{"formula": "stepped Si(001)-2x1:H surface, SB steps, no rebonding at the edge", "case": "reaction Si3H8(g) + H* → Si2H5* + SiH4(g) (exchange with a surface group; the molecule's Si atom gives one of its own H atoms to the leaving group, and takes the surface's) at a surface Si atom at a step's edge, 4.73 nm² simulation cell", "xc": "ωB97M-V//r2SCAN+rVV10 with a CCSD(T) cluster correction", "remark": "not checked against measurements", "reactant adsorption energy (negative if bound) [eV]": -0.49, "ΔE_rxn from the separated reactants to the separated products [eV]": -0.32, "energy of the adsorbed products relative to the separated reactants, before desorption [eV]": -0.53, "desorption energy of the gaseous product [eV]": 0.22}